Calculated properties

Formula & Space group & Functional & Lowest optical phonon frequency at Γ (imaginary shown as negative) [1/cm] \\
\hline
Ti$_{2}$SiGe & #12 & PET-MAD-S 1.6 (machine-learned potential) & 46.12 \\
BiSrBaCl & #123 & PET-OMat-S (machine-learned potential) & 13.73 \\